1. gaseous CH2=NH, name: methanimine: ωB97M-V//ωB97X-D3(BJ) vertical ionisation energy (VIE) 10.67 eV, ionization energy (adiabatic) 9.81 eV
2. gaseous SbH2Br, name: bromodihydridoantimony: ωB97M-V//ωB97X-D3(BJ) (remark: not checked against measurements) vertical ionisation energy (VIE) 9.70 eV, adiabatic ionization energy (rearranged cation) 9.09 eV, vertical first electron affinity 0.20 eV, adiabatic EA 1.14 eV, vertical detachment energy (VDE) of the anion 2.09 eV
3. gaseous ZnHMe, name: hydrido(methyl)zinc: r²SCAN-D4//ωB97X-D3(BJ) (remark: not checked against measurements) vertical ionisation energy (VIE) 9.81 eV, ionization energy (adiabatic) 9.35 eV
4. gaseous InH2(iPr), name: dihydrido(isopropyl)indium: ωB97M-V//ωB97X-D3(BJ) (remark: not checked against measurements) vertical ionisation energy (VIE) 8.84 eV, ionization energy (adiabatic) 7.79 eV, vertical first electron affinity 0.13 eV, adiabatic EA 0.50 eV, vertical detachment energy (VDE) of the anion 1.14 eV
5. gaseous HfCl4(NH3), name: amminetetrachlorohafnium: r²SCAN-D4//ωB97X-D3(BJ) (remark: not checked against measurements) vertical ionisation energy (VIE) 10.37 eV, ionization energy (adiabatic) 9.80 eV, vertical first electron affinity 0.40 eV, adiabatic EA 0.72 eV, vertical detachment energy (VDE) of the anion 1.62 eV
6. gaseous Te(vinyl), name: vinyltellurium: B2GP-PLYP-D3(BJ)//ωB97X-D3(BJ) (remark: not checked against measurements) vertical ionisation energy (VIE) 8.21 eV, ionization energy (adiabatic) 8.20 eV, vertical first electron affinity 1.83 eV, adiabatic EA 1.90 eV, vertical detachment energy (VDE) of the anion 1.89 eV
7. gaseous PCl2(NHtBu), name: (tert-butylamino)dichlorophosphine: r²SCAN-D4//ωB97X-D3(BJ) (remark: not checked against measurements) vertical ionisation energy (VIE) 8.99 eV, AEA to a weakly bound anionic complex of fragments 1.22 eV, anion vertical detachment energy (anion consists of loosely bound fragments) 3.58 eV
8. gaseous Mo(CO)(PF3), name: carbonyl(trifluorophosphine)molybdenum: r²SCAN-D4//ωB97X-D3(BJ) (remark: not checked against measurements; a ground state's spin is unsure) vertical ionisation energy (VIE) 7.65 eV, ionization energy (adiabatic) 7.15 eV, vertical first electron affinity 1.20 eV, adiabatic EA 1.61 eV